Within PBEsol, cubic IrRhZnAl [F-43m] is found to have a volume of 13 Å³ per atom.